First-principles data

r²SCAN run on La2Pt6Si (C2/m) finished: field gradient Vzz (La) = 2.23 ×10²¹ V/m², field gradient's asymmetry (La) = 0.57, quadrupole coupling size (La) = 11.1 MHz, highest NQR line (La) = 2.30 MHz
r²SCAN run on Sr2PtIn6 (P-3m1) finished: field gradient Vzz (Pt) = -2.85 ×10²¹ V/m², field gradient's asymmetry (Pt) = 0.00
r²SCAN run on ScMgAu2Al2 (P-3m1) finished: field gradient Vzz (Au) = 30.3 ×10²¹ V/m², field gradient's asymmetry (Au) = 0.00, quadrupole coupling size (Au) = 401 MHz, highest NQR line (Au) = 201 MHz
r²SCAN run on LaNi2Pt3 (P6/mmm) finished: field gradient Vzz (Pt) = -24.6 ×10²¹ V/m², field gradient's asymmetry (Pt) = 0.44
r²SCAN run on Ba5IrAg (C2/c) finished: field gradient Vzz (Ir) = -6.19 ×10²¹ V/m², field gradient's asymmetry (Ir) = 0.64, quadrupole coupling size (Ir) = 122 MHz, highest NQR line (Ir) = 65.1 MHz
r²SCAN run on KAu4In2 (I4/mcm) finished: field gradient Vzz (Au) = -18.0 ×10²¹ V/m², field gradient's asymmetry (Au) = 0.96
r2SCAN+rVV10 run on KNaHgSe2 (P2/c) finished: field gradient Vzz (Hg) = -72.0 ×10²¹ V/m², field gradient's asymmetry (Hg) = 0.07, quadrupole coupling size (Hg) = 674 MHz, highest NQR line (Hg) = 337 MHz
r²SCAN run on Ca2CuAuP2 (P-6m2) finished: field gradient Vzz (Au) = 60.5 ×10²¹ V/m², field gradient's asymmetry (Au) = 0.00, quadrupole coupling size (Au) = 800 MHz, highest NQR line (Au) = 400 MHz
r²SCAN run on Y5Ir2Pd (I4/mcm) finished: field gradient Vzz (Ir) = -17.9 ×10²¹ V/m², field gradient's asymmetry (Ir) = 0.37, quadrupole coupling size (Ir) = 353 MHz, highest NQR line (Ir) = 180 MHz
r²SCAN run on LiHgGaF6 (P-31c) finished: field gradient Vzz (Hg) = -3.38 ×10²¹ V/m², field gradient's asymmetry (Hg) = 0.00
r²SCAN run on Sc3PtSi3 (C2/m) finished: field gradient Vzz (Pt) = 21.6 ×10²¹ V/m², field gradient's asymmetry (Pt) = 0.04
r²SCAN run on Rh4IrZn (Pmmm) finished: field gradient Vzz (Ir) = 0.83 ×10²¹ V/m², field gradient's asymmetry (Ir) = 0.50, quadrupole coupling size (Ir) = 16.4 MHz, highest NQR line (Ir) = 8.55 MHz
r²SCAN run on VWRhIr (I-4m2) finished: field gradient Vzz (Ir) = 1.16 ×10²¹ V/m², field gradient's asymmetry (Ir) = 0.00, quadrupole coupling size (Ir) = 22.9 MHz, highest NQR line (Ir) = 11.5 MHz
r2SCAN+rVV10 run on Na6AuBr8 (I4/mmm) finished: field gradient Vzz (Au) = -3.31 ×10²¹ V/m², field gradient's asymmetry (Au) = 0.00, quadrupole coupling size (Au) = 43.8 MHz, highest NQR line (Au) = 21.9 MHz
r²SCAN run on YIr2CuB (P4/mmm) finished: field gradient Vzz (Ir) = 23.7 ×10²¹ V/m², field gradient's asymmetry (Ir) = 0.79, quadrupole coupling size (Ir) = 468 MHz, highest NQR line (Ir) = 257 MHz
r²SCAN run on LiAg3Ir2O6 (C2/m) finished: field gradient Vzz (Li) = 0.01 ×10²¹ V/m², field gradient Vzz (Ir) = -4.27 ×10²¹ V/m², field gradient's asymmetry (Ir) = 0.74, quadrupole coupling size (Ir) = 84.3 MHz, highest NQR line (Ir) = 45.9 MHz
r²SCAN run on Rh2PtSn4 (R-3m) finished: field gradient Vzz (Pt) = -25.6 ×10²¹ V/m², field gradient's asymmetry (Pt) = 0.00
r²SCAN run on Mn6CoIr (Amm2) finished: field gradient Vzz (Ir) = 9.54 ×10²¹ V/m², field gradient's asymmetry (Ir) = 0.01
r²SCAN run on Ag13Au2 (P-1) finished: field gradient Vzz (Au) = -2.10 ×10²¹ V/m², field gradient's asymmetry (Au) = 0.45, quadrupole coupling size (Au) = 27.7 MHz, highest NQR line (Au) = 14.3 MHz
r2SCAN+U run on CoAlIrO6 (P-31c) finished: field gradient Vzz (Ir) = 9.65 ×10²¹ V/m², field gradient's asymmetry (Ir) = 1, quadrupole coupling size (Ir) = 190 MHz, highest NQR line (Ir) = 110 MHz
r²SCAN run on V12IrGe3 (Pmmm) finished: field gradient Vzz (Ir) = 3.27 ×10²¹ V/m², field gradient's asymmetry (Ir) = 1, quadrupole coupling size (Ir) = 64.6 MHz, highest NQR line (Ir) = 37.2 MHz
r²SCAN run on Sr2NiIrZn6 (R-3m) finished: field gradient Vzz (Ir) = 3.49 ×10²¹ V/m², field gradient's asymmetry (Ir) = 0.03, quadrupole coupling size (Ir) = 68.9 MHz, highest NQR line (Ir) = 34.4 MHz
r²SCAN run on LiIrB (Fddd) finished: field gradient Vzz (Ir) = 28.1 ×10²¹ V/m², field gradient's asymmetry (Ir) = 0.07
r²SCAN run on Sr2Ca2IrO6 (C2) finished: field gradient Vzz (Ir) = -29.1 ×10²¹ V/m², field gradient's asymmetry (Ir) = 0.48, quadrupole coupling size (Ir) = 574 MHz, highest NQR line (Ir) = 298 MHz
r²SCAN run on ScIrPtGa (Pmmm) finished: field gradient Vzz (Ir) = 13.1 ×10²¹ V/m², field gradient's asymmetry (Ir) = 0.37
r²SCAN run on Fe2Pd3Pt (Cmcm) finished: field gradient Vzz (Pt) = 2.05 ×10²¹ V/m², field gradient's asymmetry (Pt) = 0.28
r2SCAN+rVV10 run on Rb3AuCl6 (P2_1/c) finished: field gradient Vzz (Au) = -3.86 ×10²¹ V/m², field gradient's asymmetry (Au) = 0.25, quadrupole coupling size (Au) = 51.1 MHz, highest NQR line (Au) = 25.8 MHz
r2SCAN+rVV10 run on PdPtAuTe4 (Imma) finished: field gradient Vzz (Au) = 1.63 ×10²¹ V/m², field gradient's asymmetry (Au) = 0.65, quadrupole coupling size (Au) = 21.5 MHz, highest NQR line (Au) = 11.5 MHz
r²SCAN run on Li3Mg2OsO6 (C2/m) finished: field gradient Vzz (Os) = 3.19 ×10²¹ V/m², field gradient's asymmetry (Os) = 0.43
r²SCAN run on Y5Pt2Sb (I4/mcm) finished: field gradient Vzz (Pt) = 10.4 ×10²¹ V/m², field gradient's asymmetry (Pt) = 0.51
r²SCAN run on Ca2AuZn3Al4 (P-4m2) finished: field gradient Vzz (Au) = -8.54 ×10²¹ V/m², field gradient's asymmetry (Au) = 0.00
r²SCAN run on Mn3As (I4/mmm) finished: field gradient Vzz (As) = 7.29 ×10²¹ V/m², field gradient's asymmetry (As) = 0.00, quadrupole coupling size (As) = 54.8 MHz, highest NQR line (As) = 27.4 MHz